Simulation summary

- MnGaGe [P4/nmm], Bi substituting for Ge, 1 in 8: GGA-PBEsol density of electronic states g(E) within roughly 0.4 eV on either side of the Fermi level 0.598 states/eV per atom, spin polarisation near the Fermi level -39.22 %, total spin magnetic moment of the cell 12.58 Bohr magnetons, highest spin magnetic moment among all atomic sites 1.928 Bohr magnetons
- Hf4FePt [P4/mcc], neutral Pt vacancy, 24-atom cell: r²SCAN density of electronic states g(E) within roughly 0.4 eV on either side of the Fermi level 1.024 states/eV per atom
- TaNi [P4/nmm], molybdenum incorporated on the tantalum sublattice (MoTa), 1 in 16: r²SCAN density of electronic states g(E) within roughly 0.4 eV on either side of the Fermi level 0.539 states/eV per atom
- Co3OsGa [Cm]: PBEsol+SOC density of electronic states g(E) within roughly 0.4 eV on either side of the Fermi level 1.234 states/eV per atom, highest spin magnetic moment among all atomic sites 0.284 Bohr magnetons, max. abs. orbital moment on a single atom 0.018 Bohr magnetons, enthalpy of mixing ΔH_mix from the I4/m end members Os4Ga and Co4Ga 6.634 meV/atom
- MgGa5 [R32]: DFT-LDA density of electronic states g(E) within roughly 0.4 eV on either side of the Fermi level 0.377 states/eV per atom
- Cu3In7 [Im-3m]: HSE density of electronic states g(E) within roughly 0.4 eV on either side of the Fermi level 0.324 states/eV per atom
- Y4GeBi2Te [P2/m], neutral bismuth-on-germanium antisite (BiGe), 32-atom cell: GGA-PBEsol density of electronic states g(E) within roughly 0.4 eV on either side of the Fermi level 0.227 states/eV per atom
- Ti4MnAu3 [P4/mmm], zirconium incorporated on the titanium sublattice (ZrTi) (13-fold site), 25% Zr: HSE density of electronic states g(E) within roughly 0.4 eV on either side of the Fermi level 0.515 states/eV per atom